rVV10 gives ZrTe2 (P63/mmc) a density of states at the Fermi level of 0.305 states/eV per atom, a polycrystalline shear modulus in the Voigt-Reuss-Hill approximation of 11.72 GPa, a Young's modulus E in the Hill approximation of 31.27 GPa, a relative energy (octahedral 1T polymorph taken as zero) of 114.0 meV per atom and a Poisson's ratio νH in the Hill approximation of 0.334.
r²SCAN gives rutile VO2 (#136) a density of states at the Fermi level of 0.422 states/eV per atom, a spin polarization ratio near the Fermi energy of 100 %, a maximum site-projected spin moment of 0.888 Bohr magnetons and an energy relative to the I4/m phase of -59.17 meV per atom.
GGA-PBE predicts that PdPtGeSi (Pm) (at 10 GPa) has a density of states at the Fermi level of 0.241 states/eV per atom.
r²SCAN predicts that Au7Ag (Pmmm) (+1.5% uniaxial strain along [001], other dimensions held) has a density of states at the Fermi level of 0.275 states/eV per atom.
vdW-DF-cx gives InTiLa2O6 (#123) a density of states at the Fermi level of 0.527 states/eV per atom.
r²SCAN predicts that MoTaC2 (#166) has a density of states at the Fermi level of 0.415 states/eV per atom and an average vF of 6.376 10⁵ m/s.
r2SCAN+rVV10 predicts that VWS2Te2 (#156) (+3% equibiaxial strain in (0001)) has a density of states at the Fermi level of 0.170 states/eV per atom, a spin polarization ratio near the Fermi energy of 73.34 % and a maximum site-projected spin moment of 1.054 Bohr magnetons.
WC gives Rb2MoCl6 (Fm-3m) a density of states at the Fermi level of 0.946 states/eV per atom, a spin polarization ratio near the Fermi energy of 100 % and a maximum site-projected spin moment of 1.484 Bohr magnetons.
r²SCAN predicts that PdTi3 (#221) (remark: doubtful) has a density of states at the Fermi level of 1.567 states/eV per atom and an average vF of 1.936 10⁵ m/s.
LDA predicts that Sc4Se3Te3 (#8) has a density of states at the Fermi level of 0.153 states/eV per atom.
PBE+SOC gives WTi (#65) a density of states at the Fermi level of 1.447 states/eV per atom and an average vF of 3.704 10⁵ m/s.
LDA (VWN) gives RuPbO3 (#221) (pressure: 10 GPa) a density of states at the Fermi level of 0.723 states/eV per atom, a spin polarization ratio near the Fermi energy of 4.89 % and a maximum site-projected spin moment of 0.549 Bohr magnetons.
GGA-PBE predicts that Ag4ScLu3 (#229) has a density of states at the Fermi level of 0.595 states/eV per atom.
optB88-vdW predicts that HfSi (Fm-3m) has a density of states at the Fermi level of 0.247 states/eV per atom.
r²SCAN gives Pb2TlIr2 (#164) (+1.2% strain applied along the [0001] axis) a density of states at the Fermi level of 0.318 states/eV per atom.
r2SCAN+rVV10 gives Ru (remark: doubtful) a density of states at the Fermi level of 0.762 states/eV per atom.
GGA-PBEsol gives AuTlNP (#160) (pressure: 3 GPa) a density of states at the Fermi level of 0.570 states/eV per atom.
WC gives AuSn (#186) (cell parameters taken from SnGe) (remark: doubtful) a density of states at the Fermi level of 0.591 states/eV per atom and an average vF of 6.950 10⁵ m/s.
GGA-PBE predicts that PtNiCu2 (C2/m) (at 4.5 GPa) has a density of states at the Fermi level of 0.572 states/eV per atom and an average vF of 4.697 10⁵ m/s.
SCAN gives WSiC2 (#115) a density of states at the Fermi level of 0.686 states/eV per atom and an average vF of 4.089 10⁵ m/s.
r²SCAN gives B2NSb (#156) (+1% equibiaxial strain in (0001)) a density of states at the Fermi level of 0.202 states/eV per atom.
r²SCAN gives Au3PtZrLu (#8) (pressure: 8 GPa) a density of states at the Fermi level of 0.328 states/eV per atom.
LDA predicts that W2Mo3N5 (P-6m2) (remark: doubtful) has a density of states at the Fermi level of 0.591 states/eV per atom.
GGA-PBE predicts that CoP6Te2 (#189) (remark: doubtful) has a density of states at the Fermi level of 0.771 states/eV per atom.